According to r2SCAN, the (113) surface of W3Ni4Pd4 (space group C2/m, #12) (no spin) has a γ_surf of 2.3 J/m².

At the r2SCAN level, the (001) surface of LaZr3N5 (space group Cmcm) shows a γ_surf of 1.5 J/m².

According to r2SCAN, the (21-30) surface of WSe (space group P63/m, #176) has a γ_surf of 0.0 J/m².

At the r2SCAN level, the (0001) surface of Ba3(AsO4)2 (barium arsenate) (space group R-3m, #166) shows a γ_surf of 0.5 J/m².

At the r²SCAN+U+rVV10 level, the (100) surface of La2Cu(SeO3)4 (space group P21/c) shows a γ_surf of 0.6 J/m².

According to r2SCAN, the (01-11) surface of Y2TeO6 (space group P321, #150) has a γ_surf of 1.4 J/m².

At the r2SCAN level, the (10-10) surface of C49O (space group R3m, #160) (remark: may be polar) shows a γ_surf of 3.8 J/m².

At the r2SCAN level, the (100) surface of CuMnS2 (space group I-42d, #122) shows a γ_surf of 0.7 J/m².

According to r2SCAN, the (112) surface of Hf2RuPdAs2 (space group I-42d) (remark: may be polar) has a γ_surf of 1.8 J/m².

According to r2SCAN, the (0001) surface of TaW2Mo2 (space group R-3m, #166) has a γ_surf of 3.6 J/m².

According to r2SCAN, the (-211) surface of Li2MgGa4Te8 (space group P1, #1) has a γ_surf of 0.4 J/m².

At the r2SCAN level, the (010) surface of TiRu3O8 (space group Immm) shows a γ_surf of 1.0 J/m².

At the r2SCAN level, the (114) surface of Mg5RhPd5Pb (space group I-4m2) shows a γ_surf of 1.2 J/m².

At the r2SCAN level, the (20-3) surface of Mo5Al13 (space group C2/m, #12) shows a γ_surf of 2.0 J/m².

At the r²SCAN+rVV10 level, the (11-24) surface of BaCuP (space group P63/mmc, #194) shows a γ_surf of 0.8 J/m².

At the r²SCAN+rVV10 level, the (001) surface of Tl2Pd3Se4 (space group Fmmm, #69) shows a γ_surf of 0.3 J/m².